DFT results

r2SCAN+rVV10 run on AlN(10-10) fully covered with Al-NH2 and N-H groups (one NH2 per top Al, one H per top N), Al atom (in CH6AlN2; bonded to N and C, and to 2 N of the surface) of the adsorbed product of the step N-AlMe2* + N2H4 → N-AlMe(NHNH2)* + CH4 (earlier: AlMe3 monomer binds at N-H and loses Me as CH4), coverage 1.08 per nm² (remark: the product may have lower forms) finished: bond distance R(Al–N) = 1.85 Å, bond distance R(Al–C) = 1.99 Å, shortest Al–N_surf bond distance = 1.92 Å, longest Al–N bond length to the surface = 1.94 Å, z coordinate relative to the highest non-hydrogen atom of the slab without adsorbate = 0.1 Å